With LAK on r2SCAN geometries, we obtain for a Zn atom (neighbours O at 1.91, 2.06, 2.06 and 2.22 Å; H at 1.61 Å; nearest metal In at 2.94 Å; 1.61 Å from the defect) at interstitial H (charge 0; as H on metal; nearest metals Zn at 1.6 Å, In at 2.0 Å, Zn at 2.5 Å, Zn at 2.7 Å and Ga at 3.0 Å) in amorphous InGaZnO4 (remark: a learned potential made the glass; the structure isn't a minimum in HSE06; this form is never the stable one in HSE06) a net s spin on the atom (in its PAW sphere) of -0.001 electrons, a net p spin on the atom (in its PAW sphere) of -0.006 electrons and a net d spin on the atom (in its PAW sphere) of 0.094 electrons.